Computed values

| compound | symmetry | case | theory | remark | magnetization M [μ_B/atom] |
|---|---|---|---|---|---|
| SrCaVO3 | P2/m | 1 + 1 superlattice | HSE12s | not the ground state | 0.50 |
| Cs2MnCdBr6 | P-6m2 | 2 + 2 superlattice | r2SCAN+rVV10 | not the ground state | 0.50 |
| Ti2AgAu | Pmm2 | 1 + 1 superlattice | AM05 | doubtful: the result may owe much to the strain of another method's geometry | 0.30 |
| CaCoAuSiGe | P-4m2 | 2 + 2 superlattice | DFT (r2SCAN) | - | 0.31 |
| Zr3Ti3CN2 | P31m | 1 + 1 superlattice | HLE17 | doubtful | 0.34 |
| Mo3MnInSnC2 | P3m1 | 1 + 1 superlattice | DFT (r2SCAN) | - | 0.20 |
| MnFe3PdNi | Pm | - | OFR2 | - | 1.94 |
| TaTiMn4B2 | Amm2 | 1 + 1 superlattice | DFT (LDA) | - | 0.00 |
| Gd4BiSbO4 | P4/mmm | 1 + 1 superlattice | SOGGA | - | 2.79 |
| GdCu2 | Imma | - | DFT (PBEsol) | - | 2.39 |
| LaCeCu2Si2 | P-3m1 | 1 + 1 superlattice | optB88-vdW | - | 0.14 |
| TiCoNiAl2 | Pc | 2 + 2 superlattice | DFT (PBEsol) | - | 0.08 |
| Co3Ni | C2/m | - | DFT (LDA) | - | 1.32 |
| MnS2 | P63/mmc | - | optB88-vdW | - | 0.35 |
| SmScAs2 | R-3m | - | TASK | - | 1.31 |
| Fe3Ir4Cu | P4/mmm | - | WC | not the ground state | 0.67 |